Compound  Symmetry  System  Method  Remark  Result  observed
solute Pb in host Cu (T = 380 °C, +0.2 GPa applied)  -  -  Ours   (LDA)  positive pressure is hydrostatic tension  solute-vacancy binding energy 0.650 eV; attempt frequency 2.23 THz; activation energy of the solute's diffusion 1.55 eV; log10 of the solute's D in cm²/s -14.02  -
Ba3Pd2Tl  P-3m1  (11-20) surface  r²SCAN  -  work function 2.29 eV  -
monoclinic Na3Sc2(PO4)3  C2/c  -  PBE0  -  band gap by PBE0 7.61 eV  -
orthorhombic Ir-Ga compound IrGa3  Cmcm  -  r²SCAN  -  calculated band gap 0.00 eV  -
orthorhombic silver sulfide (Ag2S)  Cmcm  -  HSE  -  calculated least direct gap 2.25 eV  Ag2S (P21/c): band gap = 1.1 eV
tetragonal calcium yttrium tin carbide (CaY2SnC)  P4/mmm  -  r²SCAN  -  density 4.87 g/cm³; energy above competing phases 19 meV/atom; cohesive energy 4.93 eV/atom; states at Fermi level 0.09 per eV per atom  -
monoclinic BiInP2S6  P21  -  HSE06+D3  -  calculated least direct gap 2.03 eV; density 4.12 g/cm³; energy above competing phases 57 meV/atom  -
1% tensile-strained H/Si1Ge2Si1/methyl film with a sheet electron concentration of 19×10¹² cm⁻²  -  -  Quantum ESPRESSO (PBE, charged gate)  -  Stark shift of the gap -9 meV; gate voltage 2.48 V; capacitance-equivalent thickness 1.65 nm  -
three-coordinated fluorine in 2-nm-thick HfO2 on top of 1.205-nm-thick SiO2 with a dipole potential step of +0.4 V  -  -  HSE06 trap levels in a multiphonon trap-assisted tunnelling and Tsu-Esaki device model  -  log10 of the gate leakage in A/cm² -3.26  -
tetragonal LiOH  P4/nmm  -  r2SCAN+rVV10  -  density 1.55 g/cm³  density = 1.46 g/cm³ (293 K)
solute Sb in host Cu (T = 360 °C, −0.8 GPa applied)  -  -  GGA-PBEsol  positive pressure is hydrostatic tension  exchange barrier 0.457 eV; solute's relaxation volume 10.9 Å³; attempt frequency 3.22 THz  -
monoclinic Rh-Ir-Pt compound Rh6IrPt4  C2/m  -  r²SCAN  -  density 16.75 g/cm³; energy above competing phases 10 meV/atom; cohesive energy 5.71 eV/atom; states at Fermi level 1.36 per eV per atom  -